## InAl2B2As5 [R3m], (11-20) surface, 3.8 Å film
DFT-PBEsol results
ionization potential (IP): 5.46 eV

## orthorhombic perovskite SrZrO₃ [Pnma], Ge_O (site 1 of 2), 1/24 substitution
DFT-HSE06 results
computed widest gap in the density of states around EF: 1.931 eV
computed energy gap between occupied and unoccupied states: 1.510 eV
net spin magnetic moment per cell: 2 μB
largest local magnetic moment (spin contribution): 0.723 μB

## CaLa₃Te₄ [Cmmm], Caᵢ⁰, 32 atoms per supercell, pure elements as reference
DFT-r2SCAN results
formation energy E_f: 2.93 eV

## Cd2Hg2Zn4SeS7 [Pm]
PET-OMAD-S (machine-learned potential) results
formation energy: -0.58 eV/atom